Si: the Si(001) surface with 1 F added and 3 Si removed, structure cd9e57; r2SCAN; energy difference ΔE with respect to the starting configuration -0.93 eV